Formula	Symmetry	System	Theory	Remark	Result
amorphous ternary oxide containing indium and gallium in a mole ratio of 1 to 2	-	In atom (bonded to 6 O; 3.08 Å from the defect) at interstitial H (charge -1; as a hydroxyl; nearest metals Ga at 2.4 Å, Ga at 2.4 Å, Ga at 2.5 Å, In at 2.6 Å and Ga at 3.1 Å)	HSE06 on r2SCAN geometries	such values missed their lab check, which had only other elements; a learned potential made the glass; metals trap two of the electrons, and in HSE06 such forms are almost never as stable as charge +1; includes a lasting rearrangement of the glass; the sign means little, as η is near 1	quadrupole coupling C_Q of ¹¹⁵In 245 MHz
the reaction Ru(acac)2(CO)2* → Ru(acac)2(CO)* + CO* on Ru(0001) precovered with 13.2 Al per nm²	-	1.59 nm² cell, acac: acetylacetonate	optB88-vdW//rev-vdW-DF2	the same calculation in rev-vdW-DF2 missed its lab check on clean surfaces' barriers; the surface itself rearranges; the barrier may be far too high, as the path may not begin at the reactant's lowest pose; the search may have missed a lower arrangement of the layer	activation barrier from the adsorbed reactant 1.50 eV
monoclinic hafnia	-	$\mathrm{N_{O}}$-$\mathrm{Li_{i}}$ associate, charge +1, spin 1/2, on the O site with 3 Hf at a mean 2.08 Å, about C1 symmetry, nucleus: Hf with 6 O at 2.05 to 2.24 Å and 1 N at 2.14 Å, 2.14 Å from the atom with the most spin	r2SCAN on HSE06 geometries	this charge is never the stable one; the isotropic part lacks core polarization	isotropic ¹⁷⁷Hf hyperfine coupling a -14.6 MHz; axial ¹⁷⁷Hf hyperfine coupling b (A∥ = a + 2b) 1.52 MHz
α-quartz SiO$_2$(10$\bar{1}$0) with 7.6 vicinal silanols per nm²	-	etch step (*O)3SiF + HCl(g) → (*O)2SiClF + *OH (HCl breaking the Si-O back bond), 1.31 nm² cell	r2SCAN+rVV10	-	zero-point correction to the activation barrier (from the adsorbed state) 0.04 eV; zero-point correction to the transition-state energy (relative to the separated reactants) 0.10 eV; zero-point correction to the adsorption energy before reaction 0.06 eV; zero-point correction to the reaction energy (from the separated reactants to the product) 0.12 eV
4H-SiC	P63mc	Mg on Si's site next to interstitial F, in its lowest form at each charge	HSEsol	the spin is unsure; not checked against measurements	relaxation volume (charge +1, Fermi level at the valence band top) 14.7 Å³; relaxation volume (charge +1, Fermi level at the conduction band bottom) 15.1 Å³; slope of the formation energy with tensile biaxial strain in the (001) plane (charge +1, Fermi level at the valence band top) -324 meV/%; slope of the formation energy with tensile strain under uniaxial stress along [100] (charge +1, Fermi level at the valence band top, minimum over orientations) -131 meV/%; slope of the formation energy with tensile strain under uniaxial stress along [100] (charge +1, Fermi level at the valence band top, maximum over orientations) -125 meV/%
Ni(111) (clean surface)	-	ordered monolayer of the carboxylic acid C5H10O2 (R-COOH → RCOO* + ½ H2, R = butyl), 5.5 molecules per nm², 2 per cell	rev-vdW-DF2	-	number of gauche bonds in the tails 0 per cell; mean number of bonds to the surface 2 per molecule; mean bond length from the molecule's O to the surface's Ni 1.94 Å
NbAl3	I4/mmm	Sc migration by the vacancy mechanism, on Al's site, paired with a vacancy of Al	DFT-r2SCAN	-	Bader charge of Sc (in the lowest state) 1.28 e; magnetic moment of Sc (in the lowest state) 0 μB; relaxation volume (in the lowest state) 5.4 Å³; shortest Sc-Nb distance (in the lowest state) 2.80 Å; shortest Sc-Al distance (in the lowest state) 2.89 Å
rhodium aluminide	Pm$\bar{3}$m	helium hopping between interstitial positions	DFT-r2SCAN	not checked against measurements	migration barrier for diffusion in three dimensions (without zero-point energy) 0.49 eV; migration barrier for diffusion in three dimensions (with zero-point energy) 0.42 eV
(110) SrTiO$_3$/SrZrO$_3$ perovskite SL	-	1 and 3 cation planes in turn, stress-free, space group P21, pseudocubic axes a ≤ b	DFT-PBEsol	not checked against measurements; the cell is polar, so this may be a frozen ferroelectric's response; omits the quantum motion that keeps real SrTiO3 non-polar	ionic polarization from formal charges 7.9 μC/cm²
aqueous-phase first transition state for Al-N bond cleavage of Al(OH)$_2$(H$_2$O)-NHAl(OH)$_2$(H$_2$O), an AlN cluster model, by HF$_2$⁻ in the presence of NH$_4$⁺	-	3 further explicit waters, etchant at 1 mol/L, its parts already together, a path on which the metal first binds the new group; at this point: Al-F forms	ωB97M-V/SMD//B3LYP-D4	-	Al-N Wiberg bond order (bond to the leaving group) 0.46; intrinsic atomic orbital charge on the central Al 1.49 e; intrinsic atomic orbital charge on the leaving N -1.04 e; Al-F Wiberg bond order (forming bond) 0.14
F-covered monoclinic ZrO$_2$($\bar{1}$11), 18.0 F atoms/nm²	-	reaction Zr* + F* + Hhfac(g) → Zr(hfac)* + HF(g) at a top Zr atom (originally bonded to 6 F; already out on the surface, 6.4 Å from its lattice site), in a rebuilt form of the surface, 1.33 nm² cell	ωB97M-V//r2SCAN+rVV10	not checked against measurements; the surface has many rebuilt forms, and lower ones may exist; the surface is metastable, as it has a lower form	reaction energy of the ligand's uptake -0.68 eV
a layer of atomic H on the Sc-terminated ScSi(010) surface	-	axes c < a < b, 10.3 H atoms/nm²	rev-vdW-DF2	this method missed its lab check on pure metals	mean adsorption energy per H atom (H taken from gaseous ½ H2, negative if exothermic) -0.14 eV
Si(100)-(2×1) surface with every surface dimer terminated by one Cl per atom	-	etch step (*Ge)(*Si)(*SiCl)SiCl + Cl(g) → (*Si)(*SiCl)SiCl2 + *Ge• (Cl• breaking the Si-Ge back bond, from the Si side; Ge in place of one of the site's Si neighbours), 1.18 nm² cell	RPBE//r2SCAN+rVV10	r2SCAN+rVV10 missed its lab check on barriers; its electronic state is in doubt; other bonds change too; semilocal DFT tends to lower or remove radicals' barriers; the etchant has already bound at the start; the path was followed in a higher electronic state; the saddle may be that of another motion	activation barrier (from the adsorbed state) 0.33 eV; overall barrier (largest rise from any state to a later one) 0.33 eV
IGZO	P2/m	$\mathrm{Ga_{Zn}}$-$\mathrm{O_{i}}$ associate, with its cations ordered, net spin 1 μB at charge 0 and 0 μB at charge -1	HSE06 + one-dimensional multiphonon theory	one charge is never the lowest (negative U); depends on where the coupling is taken; such values missed their lab check badly, and real capture can be far faster	direct multiphonon capture cross-section at 300 K (electron capture at charge 0) 3.8e-17 cm²; direct multiphonon capture cross-section at 150 K (electron capture at charge 0) 4.1e-17 cm²; direct multiphonon capture cross-section at 450 K (electron capture at charge 0) 3.3e-17 cm²; direct multiphonon capture coefficient at 300 K (electron capture at charge 0) 8.8e-10 cm³/s; activation energy of the capture cross-section near 300 K (electron capture at charge 0) -0.01 eV
Ag_2/β-Si$_3$N$_4$(10$\bar{1}$0) with surface NH$_2$ and NH densities of 4.5 and 4.5 nm⁻², respectively	-	lowest heaped or upright form	r2SCAN+rVV10	-	shortest Ag-Ag distance within the cluster 2.55 Å; shortest distance to a surface N atom 2.26 Å; net Bader charge on the cluster -0.07 e; net Hirshfeld spin moment on the cluster 0.0 μB; adhesion energy against the free cluster frozen in this shape (positive if bound) 1.36 eV
bare Rh(111)	-	Cl atom (in Cl3W; bonded to W) of the adsorbed product of the step WCl4* → WCl3* + Cl* (earlier: WCl5 dissociates at its bond to Cl), coverage 1.01 per nm²	r2SCAN ΔSCF on r2SCAN+rVV10 geometries	its lab check passed, but had no case like this; the product may have lower forms	core-level Cl 2p3/2 binding energy (from the Fermi level, calibrated to one measured line) 198.03 eV